Computed values

Calculations on Al substituting for C in 3R β-CuCNS (space group R3m) (1 in 13) with DFT (r2SCAN) yield a net μ_spin per cell of 1 μB and a maximum site-projected spin moment of 0.466 μB. Calculations on arsenic on the selenium site (As_Se) in BiSeO (space group #139) (1 in 10) with vdW-DF-cx (remark: doubtful: the moment doesn't fit the electron count, so bands are partly filled on this k-mesh) yield a net μ_spin per cell of 0.781 μB and a maximum site-projected spin moment of 0.202 μB. With WC, we obtain for a neutral missing sodium atom (V_Na) in NaCaCoH6 (space group #216) (36-atom cell) a net μ_spin per cell of 1 μB and a maximum site-projected spin moment of 0.264 μB. With mBEEF, we obtain for a neutral iodine-on-sodium antisite defect (I_Na) in NaIn2GaI4 (space group #10) (32-atom cell) (remark: doubtful: the moment doesn't fit the electron count, so bands are partly filled on this k-mesh) a net μ_spin per cell of 0.666 μB and a maximum site-projected spin moment of 0.138 μB. With DFT (LDA), we obtain for nitrogen on the oxygen site (N_O) (site 3 of 4) in MgZn3O4 (space group #26) (1 in 16) a net μ_spin per cell of 1 μB and a maximum site-projected spin moment of 0.615 μB. Calculations on scandium on the germanium site (Sc_Ge) (site 1 of 2) in GeSe2 (germanium diselenide) (space group #43) (1 in 12) with DFT-PBEsol (remark: doubtful) yield a net μ_spin per cell of 0.108 μB and a maximum site-projected spin moment of 0.017 μB. With DFT (r2SCAN), we obtain for tantalum on the zirconium site (Ta_Zr) in SrZrTeO6 (space group #149) (1 in 6) (remark: doubtful: the moment doesn't fit the electron count, so bands are partly filled on this k-mesh) a net μ_spin per cell of 0.556 μB and a maximum site-projected spin moment of 0.079 μB. With DFT-PBEsol, we obtain for a neutral indium-on-barium antisite defect (In_Ba) (site 2 of 2) in Ba3In2WO9 (space group #164) (45-atom cell) a net μ_spin per cell of 1 μB and a maximum site-projected spin moment of 0.190 μB. Calculations on Fe substituting for Pt in Li2PtH6 (space group Fm-3m) (1 in 8) with DFT (r2SCAN) yield a net μ_spin per cell of 2 μB and a maximum site-projected spin moment of 1.780 μB. Calculations on sulfur on the chlorine site (S_Cl) in Na3CrCl6 (space group #163) (1 in 24) with DFT (LDA) (remark: doubtful) yield a net μ_spin per cell of 11 μB and a maximum site-projected spin moment of 3.136 μB. Calculations on Co substituting for Li in ilmenite-type LiNbO3 (space group R-3) (12.5% Co) with DFT-PBEsol yield a net μ_spin per cell of 2 μB and a maximum site-projected spin moment of 1.949 μB. Calculations on sodium on the aluminum site (Na_Al) (1-fold site) in rhombohedral aluminum carbide (6.25% Na) with DFT (r2SCAN) (remark: doubtful: the moment doesn't fit the electron count, so bands are partly filled on this k-mesh) yield a net μ_spin per cell of 1.262 μB and a maximum site-projected spin moment of 0.465 μB. With DFT-PBEsol, we obtain for Cr substituting for Nb in rock-salt NbC (space group Fm-3m) (1 in 16) (remark: doubtful) a net μ_spin per cell of 0.726 μB. Calculations on nitrogen on the oxygen site (N_O) (site 1 of 3) in Mg5ZnO6 (space group #155) (1 in 24) with DFT (LDA) yield a net μ_spin per cell of 0.999 μB and a maximum site-projected spin moment of 0.455 μB. Calculations on molybdenum on the phosphorus site (Mo_P) (site 2 of 2) in CaP2N4 (space group #9) (1 in 8) with rev-vdW-DF2 yield a net μ_spin per cell of 1 μB. With DFT (r2SCAN), we obtain for a neutral interstitial fluorine atom (F_i) in Rb4MoS4 (space group #215) (36-atom cell) a net μ_spin per cell of 7.001 μB and a maximum site-projected spin moment of 1.305 μB.